Simulation summary

compound & space group & system & method & remark & result \\
\hline
Ca$_2$SiCO$_6$ & R32, rhombohedral & Lu$_{Ca}$, substitution level 1/8 & vdW-DF-cx & doubtful & total spin magnetic moment of the cell 0.011 Bohr magnetons; maximum local spin moment 0.001 Bohr magnetons \\
W$_2$Se$_3$S & Cm, monoclinic & two-dimensional (2D) nanosheet, layer count 1 & r²SCAN+D3(BJ) & - & calculated E$_g$ (direct) 1.735 eV \\
In$_2$Ga$_4$PSb$_5$ & Pm, monoclinic & - & DFT (PBE) & - & Sb–neighbour distance averaged over the 4 closest atoms 2.737 angstrom \\
potassium tetrachloropalladate(II) (K$_2$PdCl$_4$) & P4/mmm, tetragonal & Sr$_{K}$, substitution level 1/8 & DFT (PBEsol) & doubtful & total spin magnetic moment of the cell 0.369 Bohr magnetons; maximum local spin moment 0.051 Bohr magnetons \\
Ge3N4 & P31c & neutral N vacancy (site 1 of 4), 28-atom cell, N-rich & DFT (PBEsol) & - & formation energy 2.89 eV \\
Pt$_3$Ni$_5$Si$_8$ & Pm, monoclinic & Fe$_{Ni}$ (site 5 of 5), substitution level 1/10 & DFT (r2SCAN) & - & average DOS within approximately ±0.4 eV of the Fermi level 0.270 states/eV per atom \\
Ti$_3$NbC$_2$ & Imm2, orthorhombic & neutral Vac$_{Nb}$, 24-atom supercell & DFT (r2SCAN) & - & average DOS within approximately ±0.4 eV of the Fermi level 0.593 states/eV per atom \\
BeZnO$_2$ (11$\bar{2}$0) & P3m1, trigonal & 5.9-Å-thick slab & DFT (PBE) & - & mean nearest-neighbour distance 1.650 angstrom; film thickness measured between the outermost atomic centers 4.873 angstrom; closest atom–atom distance 1.545 angstrom \\